Simulation summary

Within GW (G0W0 from r2SCAN), tetragonal Hf2TiO6 (P42/mnm) is found to have a calculated direct band gap of 4.598 eV. When P3N5 (amorphous) is measured, the optical gap is 5.1 eV (film, approximate value). Within rMS-RPBEl, a Se-on-N substitution (Se_N) (site 2 of 3) in α-triphosphorus pentanitride (C2/c) (1 in 20) is found to have a calculated widest DOS gap near the Fermi level EF of 1.520 eV and a calculated highest occupied to lowest unoccupied eigenvalue gap of 0.444 eV. Within WC, a (100) film of BeCN2 (about 9 Å thick (on the ordered crystal's own axes)) is found to have an electron affinity χ of 2.1 eV. A (11-20) slab of Rb4BeP2 (about 9 Å thick (on the ordered crystal's own axes), with Sn for the outermost Be) was studied in HSEsol, where its calculated Eg equals 0.6 eV. Within optB88-vdW, a Hf-on-Ti substitution (Hf_Ti) in tetragonal Ti2Mo (I4/mmm) (1 in 18) is found to have a N(E) within ~0.4 eV of EF of 1.450 states/eV per atom. The (100) surface of tetragonal LaSc2Ga2 (I4/mmm) (8.8 Å film) was studied in HSE06, where its work function φ equals 3.0 eV. Within PBEsol, the (100) surface of Cs2VF4 (I4/mmm) (6.3 Å film) (remark: not the ground state) is found to have a maximum spin magnetic moment on a single atom of 2.330 Bohr magnetons. A neutral missing Y atom (V_Y) (site 2 of 2) in monoclinic Y6SiTe3S2 (C2/m) (36-atom cell, from the pure elements) was studied in PBEsol, where its ΔEf equals 2.5 eV. The (110) surface of Sr2Sn3O8 (C2/m) (11.1 Å film) was studied in HISS, where its electron affinity χ equals 2.7 eV. A Ta-on-Ti substitution (Ta_Ti) (site 2 of 2) in hexagonal Ti4InC2P (P-6m2) (1 in 16) was studied in vdW-DF3-opt1 (remark: doubtful: it includes the strain energy of another functional's geometry), where its ΔE_sub equals 0.3 eV. Within vdW-DF-cx, Bi substituting for Pd (4-fold site) in Co3Pd2CuSe8 (R3m) (1 in 4) (remark: doubtful: it includes the strain energy of another functional's geometry) is found to have a ΔE_sub of 1.3 eV. A Co-on-Si substitution (Co_Si) (site 4 of 10) in trigonal SnGe2Si5 (P3m1) (1 in 30) was studied in r²SCAN, where its N(E) within ~0.4 eV of EF equals 0.135 states/eV per atom. Within PBEsol, a (100) slab of HfPt2Cu (about 8 Å thick ({110} on the underlying tetragonal axes), with Zn for the outermost Cu) is found to have an average distance from each atom to its closest neighbor of 2.736 Å, a height difference Δz between the highest and lowest atoms of 6.580 Å and a shortest interatomic distance between a substituted site and the remainder of the film of 2.798 Å. An I-on-Se substitution (I_Se) (site 2 of 3) in monoclinic HfSn3S5Se3 (Cm) (1 in 6) was studied in r²SCAN, where its ΔE_sub equals 0.1 eV. Within PBEsol, a W-on-Pt substitution (W_Pt) in A15 Nb3Pt (1 in 8) is found to have a N(E) within ~0.4 eV of EF of 0.976 states/eV per atom. Within PBEsol, Ba substituting for Cs in CsKPt2O4 (Pm) (1 in 4) (remark: doubtful: it relaxed to a cell whose proportions differ from the given one's by over 8%) is found to have a N(E) within ~0.4 eV of EF of 0.522 states/eV per atom.